We ran SevenNet-0 (machine-learned potential) on a neutral O_i center in ordered Ge0.25Si0.75O2 (C2, No. 5) (24 atoms per supercell, pure elements as reference) and found that its formation energy is 2.0 eV.
When a neutral V_N center in rocksalt ZrN (32-atom host supercell, N-rich regime) is calculated with r²SCAN (remark: doubtful), the formation energy is 3.6 eV.
We ran PET-MAD-S 1.6+D3(BJ) (machine-learned potential) on a neutral V_Mo center in Mo3KSe3 (P6_3/m, No. 176) (28 atoms per supercell, pure elements as reference) and found that its formation energy is 1.6 eV.
We ran r²SCAN+rVV10 on a neutral Li interstitial in trigonal Se (P3221) (27-atom cell, from the pure elements) (remark: doubtful: it includes the strain energy of another functional's geometry) and found that its formation energy is -0.6 eV.
When a neutral Te vacancy in TeSe5 (P1) (30-atom cell, Te-rich) is calculated with revPBE+D3(BJ) (remark: doubtful: it includes the strain energy of another functional's geometry), the formation energy is 1.7 eV.
When a neutral Zr_i center in ordered Hf0.5Zr0.5O2 (P-4m2, No. 115) (24 atoms per supercell, pure elements as reference) is calculated with MACE-MPA-0 (machine-learned potential), the formation energy is 4.9 eV.
When a neutral Al_In center (next to 4 Al, 4 In and 4 Zr) in ordered ZrIn1.5Al1.5 (P-4m2, No. 115) (32 atoms per supercell, pure elements as reference) is calculated with SevenNet-0 (machine-learned potential), the formation energy is -0.6 eV.
We ran WC on a neutral V_O center (next to 3 Cd and 1 Mg) in ordered Mg0.5Cd0.25Zn0.25O (P3m1, No. 156) (32 atoms per supercell, pure elements as reference) (remark: doubtful: it includes the strain energy of another functional's geometry) and found that its formation energy is 2.4 eV.
When a neutral V_In center in ordered In0.25Ga0.75Se (P3m1, No. 156) (32 atoms per supercell, pure elements as reference) is calculated with PBE+D3(BJ), the formation energy is 2.9 eV.
When a neutral Tl-on-Pd antisite (site 3 of 3) in ZrAl3-type Pd3Tl (I4/mmm) (32-atom cell, Pd-rich) is calculated with GGA-PBEsol, the formation energy is 1.3 eV.
When a neutral Ge_Si center (site 2 of 2) in GeSi2N4 (P2_1/m, No. 11) (28 atoms per supercell, pure elements as reference) is calculated with GGA-PBE, the formation energy is 2.6 eV.
We ran GGA-PBEsol on a neutral V_N center (site 3 of 4) in ordered In0.25Ga0.75N (P3m1, No. 156) (32 atoms per supercell, pure elements as reference) and found that its formation energy is 2.9 eV.
When a neutral V_In center in GaInNAs (R3m, No. 160) (28 atoms per supercell, pure elements as reference) is calculated with GGA-PBEsol (remark: doubtful), the formation energy is -2.0 eV.
We ran GGA-PBEsol on a neutral O interstitial in Mo2S3Te (P3m1) (24-atom cell, from the pure elements) (remark: doubtful: it includes the strain energy of another functional's geometry) and found that its formation energy is 1.4 eV.
When a neutral V_Ni center (site 2 of 2) in Ni3CoSi8 (Pmmm, No. 47) (24 atoms per supercell, pure elements as reference) is calculated with LDA, the formation energy is 2.7 eV.
We ran PW91 on a neutral V_Hf center in a sheet of HfSSe (36 atoms per supercell, pure elements as reference) (remark: doubtful: it includes the strain energy of another functional's geometry) and found that its formation energy is 7.7 eV.